Sc2CaO4 (#63)
functional: GGA-PBEsol
Debye temperature from elastic wave velocities: 684.4 K

Cs4TeSeS4 (Cm)
functional: vdW-DF-cx
cell volume per atom: 33.9 Å^3/atom

V2CSn MAX phase
functional: HSE
lowest optical phonon frequency at Γ (imaginary shown as negative): 77.23 cm-1

ZnO (#186), -1% biaxial strain in the (11-20) plane
functional: GW (G0W0 from r2SCAN)
calculated electronic band gap: 2.23 eV
measured: unstrained ZnO (phase not stated): band gap = 3.4 eV (Zn-excess phosphor)

ScBiO3 (#161)
functional: HSE
calculated minimum vertical band gap: 4.357 eV

NbTaMo4 (Cmmm), +4.5% shear strain between [100] and [001]
functional: GGA-PBEsol
lowest optical phonon frequency at Γ (imaginary shown as negative): 158.8 cm-1

AlPd2HfSr (#119)
functional: GGA-PBEsol
calculated electronic band gap: 0.00 eV

ZrTiAu8 (P4/m)
functional: r²SCAN
N(E) within ~0.4 eV of E_F: 0.540 states/eV per atom
highest Γ-point phonon frequency of the simulation cell: 201.6 cm-1
E_mix (ref. TiAu4 and ZrAu4, both I4/m): 0.781 meV per atom

SnCaF6 (#225), at 4 GPa
functional: r²SCAN
lattice constant a: 8.272 Å
crystallographic density D_x: 3.201 g/cc
mean nearest-neighbor separation: 1.980 Å
average nearest-neighbor distance at the 6-coordinate Sn site: 1.950 Å

TlS3Cl (#160)
functional: r²SCAN
remark: without LO-TO splitting
highest phonon wavenumber at q = 0 (without LO–TO splitting): 568 cm-1

SrGaB2O6 (R-3), +1% biaxial strain in the (0001) plane, other dimensions held
functional: optB88-vdW
N(E) within ~0.2 eV of E_F: 0.749 states/eV per atom

Ti6PtSn2 (P-62m)
functional: optB88-vdW
remark: doubtful: it includes the strain energy of another functional's geometry
E_f: -0.37 eV per atom

ordered Mg0.25Cd0.5Zn0.25S (#160)
functional: WC
hole effective mass (harmonic mean over directions): 0.442 m0

GaY3N (#221)
functional: MACE-MPA-0 (machine-learned potential)
remark: without LO-TO splitting
highest phonon wavenumber at q = 0 (without LO–TO splitting): 339 cm-1

SnInAuPt3 (#156)
functional: WC
remark: doubtful: it includes the strain energy of another functional's geometry
E_f: -0.26 eV per atom

Ga2Sc2InYN6 (#8)
functional: r²SCAN
E_f: -1.05 eV per atom

AlSiS (R-3m)
functional: r2SCAN+D3(BJ)
lowest optical phonon frequency at Γ (imaginary shown as negative): 78.13 cm-1
orientation-averaged phonon thermal conductivity at room temperature: 30.46 W m-1 K-1
phonon thermal conductivity κ_ph in the plane normal to c at room temperature: 43.89 W m-1 K-1
κ_L,c(300 K): 3.597 W m-1 K-1
mean κ_lat of the monoisotopic crystal at room temperature: 31.15 W m-1 K-1

pyrite-type ZnO2
functional: PET-OMat-S+D3(BJ) (machine-learned potential)
cell volume per atom: 9.9 Å^3/atom

ordered TiTaSi0.25Ge0.75 (#38), on the lattice of Zr4Ta4SiGe3
functional: GGA-PBEsol
N(E) within ~0.4 eV of E_F: 0.675 states/eV per atom

CdCaBr2 (#166)
functional: HSE
E_f: -1.53 eV per atom

Zn3Ir2 (#166)
functional: r2SCAN+SOC
N(E) within ~0.2 eV of E_F: 0.809 states/eV per atom

NbSbP2O10 (#99), -1.6% biaxial strain in the (001) plane
functional: HISS+SOC
calculated minimum vertical band gap: 4.873 eV

GaTaY (#129), on the lattice of ScTaGa
functional: HSE
calculated electronic band gap: 0.00 eV

ZnAl2SeTe3 (P1), -1.5% uniaxial strain along [001]
functional: r²SCAN
static ε_r: 9.4